compound & space group & system & theory & remark & result \\
\hline
Ir interstitial in a-InGaZnO4 & - & εF = Eg/2, referenced to the VBM & DD-PBE0 on r2SCAN geometries & not checked against measurements; a learned potential made the glass; charge or spin leaves the guest in some cells; an electronic state is unsure & charge state with the lowest formation energy 3 e \\
the reaction Mo(N(CH3)2)* → Mo* + N(CH3)2* on Mo/Si-terminated tetragonal MoSi2(110) & - & - & r2SCAN+rVV10//rev-vdW-DF2 & the same calculation in rev-vdW-DF2 missed its lab check & intrinsic activation energy of the surface step, from the adsorbed reactant 1.06 eV \\
ordered Hf0.5Zr0.5O2 & Pc, No. 7 & gallium incorporated on the hafnium sublattice neighboring lanthanum incorporated on the hafnium sublattice, polar orthorhombic phase, Hf and Zr in alternate (001) planes, charge -1, spin 1/2, about C1 symmetry, nucleus: Zr with 7 O at 2.05 to 2.32 Å, 2.15 Å from the atom with the most spin & r2SCAN on HSE06 geometries & this charge is never the stable one & CQ(⁹¹Zr) 25.8 MHz; Voronoi spin population of the atom 0.006 electrons \\
θ-Al2O3 & - & nitrogen incorporated on the oxygen sublattice neighboring nitrogen incorporated on the oxygen sublattice, charge +1, spin 1/2, on the O site with 3 Al at a mean 1.79 Å and the O site with 3 Al at a mean 1.79 Å, about C2h symmetry, nucleus: Al with 4 O at 1.75 to 1.80 Å, 4.56 Å from the atom with the most spin, mean of 4 alike & HSE06 & this charge is never the stable one; the isotropic part lacks core polarization & aluminum-27 A-tensor principal value closest to zero 1.01 MHz; principal ²⁷Al hyperfine coupling of second-largest magnitude 1.09 MHz; largest-magnitude principal component of A(²⁷Al) 2.06 MHz \\